compound; space group; system; functional; surface formation energy [J/m2]
half-Heusler TiNiSn; F-43m; (110) surface, no spin; r²SCAN; 2.03